ordered Hf₀.₅Ti₁.₅N (space group #31) | r²SCAN | DOS within ~0.4 eV of E_F 0.465 states/eV per atom
ordered Hf₀.₅Ti₀.₅O₂(010) surface (space group #7), film 15.0 angstroms in thickness | GGA-PBE | calculated E_gap 2.91 eV [experiment: Hf0.5Ti0.5O2 (orthorhombic, Pbcn): optical gap = 3.42 eV (film, annealed, indirect allowed transition, XPS Hf:Ti 0.38:0.62, optical absorption)]
hexagonal WO₃ (space group #191) | r²SCAN | elastic stiffness c44 64.79 GPa | polycrystalline Poisson's ratio ν (Hill average) 0.239 | longitudinal sound velocity v_l (polycrystalline) 7.453 km/s | transverse wave speed c_T in a polycrystalline solid 4.367 km/s | Θ_D (elastic) 585.4 K [experiment: WO3 (phase not stated): Debye temperature = 380 K (1 to 55 K, calorimetric, heat capacity)]
ZnS (space group #160), Cl incorporated on the S sublattice (site 1 of 3), 1 in every 12 substituted | LDA | ΔE_sub 1.83 eV
ordered AlP₀.₅Sb₀.₅(112̄0) surface (space group #160), film 8.2 angstroms in thickness | PET-MAD-S 1.6 (machine-learned potential) | specific surface energy 0.64 J m-2
ordered FeS₀.₅Se₀.₅ (space group #99), two-dimensional (2D) nanosheet, layer count 1 | LDA (remark: doubtful) | vacuum work function 4.60 eV
ordered Hf₀.₅Ti₀.₅Si₂(010) surface (space group #38), film 5.4 angstroms in thickness | GGA-PBE (remark: doubtful: it includes the strain energy of another functional's geometry) | specific surface energy 1.99 J m-2
BiSbTe3 (space group R3m), sheet, 2 layers | HSEsol (remark: doubtful) | ionization potential (IP) 5.39 eV
LaRhSi₃(100) surface (space group #107), film 6.4 angstroms in thickness | GGA-PBEsol | specific surface energy 1.35 J m-2
LaSbO4 (space group Pbcn), (100) surface, 8.1 Å film | r2SCAN+D3(BJ) | specific surface energy 1.46 J m-2
CaZn2As2 (space group P-3m1), (10-11) surface, 12.9 Å film | HSE06@PBE | calculated E_g^dir 1.463 eV
Fe7Co4Ni3 (space group P4/mmm), Cu substituting for Fe (site 3 of 4), 7.14% Cu | GGA-PBEsol | DOS within ~0.4 eV of E_F 0.965 states/eV per atom | spin polarization near the Fermi level -65.71 % | net spin magnetisation per cell 52.88 μB | maximum site-projected spin moment 2.744 μB